Formula, Theory, Remark, Result
the gas-phase reaction [MoF4]2 → 2 MoF4, CCSD(T)//PBE0-D3(BJ), not checked against measurements; a ground state's spin is unsure, dissociation enthalpy at 298 K 108.2 kJ/mol
gas-phase reaction Ta2Cl10 → 2 TaCl5, ωB97M-V//PBE0-D3(BJ), not checked against measurements, enthalpy of dissociation at 298 K 64.1 kJ/mol